With r²SCAN, we obtain for spinel Al₂CdSe₄ an orientation-averaged dn/dp of -5.53 10⁻³ per GPa, a maximum stress-optic constant C of 39.35 per TPa, a maximum acousto-optic figure of merit M2 for longitudinal waves of 13.06 10⁻¹⁵ s³/kg and a maximum Brillouin figure of merit n⁷p²/(ρv) of 26.6 10⁻⁹ m² s/kg.

With r2SCAN+rVV10, we obtain for NaInSe₂ (sodium indium selenide) in R3̄m, #166 an orientation-averaged dn/dp of 1.75 10⁻³ per GPa, a maximum stress-optic constant C of 12.05 per TPa, a maximum acousto-optic figure of merit M2 for longitudinal waves of 12.64 10⁻¹⁵ s³/kg and a maximum Brillouin figure of merit n⁷p²/(ρv) of 180 10⁻⁹ m² s/kg.

Calculations on Na₆CdO₄ (sodium cadmium oxide) in P4₂/nmc, #137 with r²SCAN yield an orientation-averaged dn/dp of -4.57 10⁻³ per GPa, a maximum stress-optic constant C of 7.51 per TPa, a maximum acousto-optic figure of merit M2 for longitudinal waves of 1.75 10⁻¹⁵ s³/kg and a maximum Brillouin figure of merit n⁷p²/(ρv) of 48.5 10⁻⁹ m² s/kg.

With r2SCAN+rVV10, we obtain for alpha-AlH₄Li an orientation-averaged dn/dp of 38.13 10⁻³ per GPa, a maximum stress-optic constant C of 21.9 per TPa, a maximum acousto-optic figure of merit M2 for longitudinal waves of 16.69 10⁻¹⁵ s³/kg and a maximum Brillouin figure of merit n⁷p²/(ρv) of 690.3 10⁻⁹ m² s/kg.

With r2SCAN+rVV10, we obtain for Cs3AuTe2 in C2/c an orientation-averaged dn/dp of 56.00 10⁻³ per GPa, a maximum acousto-optic figure of merit M2 for longitudinal waves of 91.5 10⁻¹⁵ s³/kg and a maximum Brillouin figure of merit n⁷p²/(ρv) of 787.9 10⁻⁹ m² s/kg.

With r2SCAN+rVV10, we obtain for LiGaH₄ (lithium gallium hydride) in Cmcm, #63 an orientation-averaged dn/dp of 45.41 10⁻³ per GPa, a maximum stress-optic constant C of 10.72 per TPa, a maximum acousto-optic figure of merit M2 for longitudinal waves of 54.1 10⁻¹⁵ s³/kg and a maximum Brillouin figure of merit n⁷p²/(ρv) of 683.6 10⁻⁹ m² s/kg.

Calculations on LiLaOTe in P4/nmm with r²SCAN yield an orientation-averaged dn/dp of 7.56 10⁻³ per GPa, a maximum stress-optic constant C of 4.2 per TPa, a maximum acousto-optic figure of merit M2 for longitudinal waves of 4.60 10⁻¹⁵ s³/kg and a maximum Brillouin figure of merit n⁷p²/(ρv) of 152.3 10⁻⁹ m² s/kg.

With r2SCAN+rVV10, we obtain for Rb₂Pb₂O₃ (rubidium lead oxide) in I2₁3, #199 an orientation-averaged dn/dp of 32.50 10⁻³ per GPa, a maximum stress-optic constant C of 49.23 per TPa, a maximum acousto-optic figure of merit M2 for longitudinal waves of 79.8 10⁻¹⁵ s³/kg and a maximum Brillouin figure of merit n⁷p²/(ρv) of 713 10⁻⁹ m² s/kg.

Calculations on HRbTe in P6₃mc, #186 with r²SCAN yield an orientation-averaged dn/dp of 57.87 10⁻³ per GPa, a maximum stress-optic constant C of 22.94 per TPa and a maximum acousto-optic figure of merit M2 for longitudinal waves of 61.9 10⁻¹⁵ s³/kg.

Calculations on CuPN2 in I-42d with r2SCAN+rVV10 yield an orientation-averaged dn/dp of -0.17 10⁻³ per GPa, a maximum stress-optic constant C of 4.9 per TPa, a maximum acousto-optic figure of merit M2 for longitudinal waves of 1.00 10⁻¹⁵ s³/kg and a maximum Brillouin figure of merit n⁷p²/(ρv) of 51.3 10⁻⁹ m² s/kg.

With r2SCAN+rVV10, we obtain for Sr4H4I3Br in Pmm2 an orientation-averaged dn/dp of 41.29 10⁻³ per GPa, a maximum stress-optic constant C of 22.52 per TPa, a maximum acousto-optic figure of merit M2 for longitudinal waves of 94.9 10⁻¹⁵ s³/kg and a maximum Brillouin figure of merit n⁷p²/(ρv) of 489.6 10⁻⁹ m² s/kg.

Calculations on NaHSe in R3m with r2SCAN+rVV10 yield an orientation-averaged dn/dp of 24.66 10⁻³ per GPa, a maximum acousto-optic figure of merit M2 for longitudinal waves of 24.23 10⁻¹⁵ s³/kg and a maximum Brillouin figure of merit n⁷p²/(ρv) of 499.4 10⁻⁹ m² s/kg.

Calculations on NaAlTe₂ (sodium aluminum telluride) in Pna2₁, #33 with r2SCAN+rVV10 yield an orientation-averaged dn/dp of 116.07 10⁻³ per GPa, a maximum stress-optic constant C of 75.8 per TPa, a maximum acousto-optic figure of merit M2 for longitudinal waves of 121.5 10⁻¹⁵ s³/kg and a maximum Brillouin figure of merit n⁷p²/(ρv) of 1492.8 10⁻⁹ m² s/kg.

With r2SCAN+rVV10, we obtain for KI (potassium iodide) in Pm3̄m, #221 an orientation-averaged dn/dp of 29.16 10⁻³ per GPa, a maximum stress-optic constant C of 3 per TPa, a maximum acousto-optic figure of merit M2 for longitudinal waves of 16.16 10⁻¹⁵ s³/kg and a maximum Brillouin figure of merit n⁷p²/(ρv) of 188.2 10⁻⁹ m² s/kg.

Calculations on rhombohedral CsF₃Pb with r2SCAN+rVV10 yield an orientation-averaged dn/dp of 13.44 10⁻³ per GPa, a maximum acousto-optic figure of merit M2 for longitudinal waves of 9.73 10⁻¹⁵ s³/kg and a maximum Brillouin figure of merit n⁷p²/(ρv) of 152.2 10⁻⁹ m² s/kg.

Calculations on MgIn₂Te₄ (magnesium indium telluride) in I4̄, #82 with r2SCAN+rVV10 yield an orientation-averaged dn/dp of 45.47 10⁻³ per GPa, a maximum stress-optic constant C of 25.7 per TPa, a maximum acousto-optic figure of merit M2 for longitudinal waves of 123.48 10⁻¹⁵ s³/kg and a maximum Brillouin figure of merit n⁷p²/(ρv) of 2328.8 10⁻⁹ m² s/kg.